Computed values

Calculations on the gas-phase reaction ReBr5 → ReBr4 + Br with a collision-limit estimate on PBE0-D3(BJ) (remark: not checked against measurements; a ground state's spin is unsure) yield a log10 of an upper bound on the high-pressure rate constant in s⁻¹ (200 °C) of -4.9, a log10 of an upper bound on the high-pressure rate constant in s⁻¹ (300 °C) of -1.0 and a log10 of an upper bound on the high-pressure rate constant in s⁻¹ (400 °C) of 1.6.
With PBEsol on r2SCAN+rVV10 geometries, we obtain for a shorted FeCAP made of (111)-oriented Pca21 ZrO2 and Ti(0001) electrodes (6 cation planes thick, hcp Ti strained to fit the film, single domain, polarization counted from cubic fluorite) (remark: the same calculation in r2SCAN+rVV10 missed its lab check; the electrode is strained by up to 7.4%; an electrode reconstructed; an interface reacted; includes any change in the interface's bonding) a change in the electron barrier on polarization switching (pointing away from the electrode minus toward it) of -0.08 eV.
Calculations on an O atom (bonded to 3 In; 3.07 Å from the defect) at an O vacancy holding one H (charge -1; as H on metal; the missing O was bonded to 2 In and 1 Ga; nearest metals In at 2.0 Å, In at 2.0 Å, In at 3.4 Å, In at 3.4 Å and In at 3.5 Å) in amorphous In-Ga mixed oxide with a molar In-to-Ga ratio of 3:1 with r2SCAN (remark: not checked against measurements; a learned potential made the glass; metals trap two of the electrons, and in HSE06 such forms are almost never as stable as charge +1; without the cell's charged background, about 0.2 eV higher per unit of positive charge; with the core hole its sign may differ) yield an initial-state O 1s binding-energy shift (relative to its element's mean in the defect-free film) of -0.37 eV and an initial-state O 1s binding-energy shift (relative to the same atom without the defect) of -0.01 eV.
With r2SCAN, we obtain for a silicon vacancy defect in low quartz (O2Si) (spin magnetic moments of 1 and 0 μB in charge states -1 and -2, respectively, metastable in charge state -1) (remark: one charge is never the lowest (negative U); such values missed their lab check) an emission width at 0 K (electron capture at charge -1) of 0.67 eV and an emission width at 0 K (hole capture at charge -2) of 0.55 eV.